DFT results

GaB3N2P2, sheet, -2% uniaxial strain in its plane, at right angles to a shortest lattice vector / vdW-DF3-opt2 (remark: doubtful: the cell may not be fully relaxed) / E_vac − E_CBM 3.8 eV
WMo2S6, sheet / hybrid DFT (HSE06) / E_vac − E_CBM 4.2 eV
TiSn3Se8, sheet, +1.5% uniaxial strain in its plane, at right angles to a shortest lattice vector / MS0 / E_vac − E_CBM 5.8 eV
HfSn2S6, freestanding sheet / DFT (r2SCAN) / E_vac − E_CBM 5.6 eV
SnPbSe2, freestanding sheet / DFT (LDA) (remark: doubtful) / E_vac − E_CBM 4.5 eV
NpTeO5, freestanding sheet / HISS / E_vac − E_CBM 4.4 eV
ScGeBiTe4, freestanding sheet, biaxial strain ε_∥ = +3% / WC (remark: doubtful) / E_vac − E_CBM 5.1 eV
PbFI, freestanding sheet, uniaxial strain of +1% in the sheet plane, transverse to the shortest primitive vector / DFT (LDA) / E_vac − E_CBM 4.6 eV
Sn2GeSe6, freestanding sheet, biaxial strain ε_∥ = -0.5% / DFT (PBEsol) / E_vac − E_CBM 5.4 eV
AgSb2BiSe6, freestanding sheet / revTPSS (remark: doubtful) / E_vac − E_CBM 4.8 eV
Ge2Bi2Se5, freestanding sheet / DFT (PBEsol) / E_vac − E_CBM 4.9 eV
PbI2, sheet, -0.5% biaxial strain in its plane / DFT (r2SCAN) / E_vac − E_CBM 3.7 eV
ordered W0.5Mo0.5O3, freestanding sheet, biaxial strain ε_∥ = +1% / DFT (LDA) (remark: doubtful) / E_vac − E_CBM 7.7 eV
ordered Sn0.5Ge0.5O2, freestanding sheet / DFT (r2SCAN) / E_vac − E_CBM 5.2 eV
SnGeS3, sheet / BLYP / E_vac − E_CBM 3.5 eV
SnInBiTe4, freestanding sheet, uniaxial Δa/a_0 = +3% at fixed transverse dimensions, with a the shortest lattice vector / AM05 (remark: doubtful) / E_vac − E_CBM 4.7 eV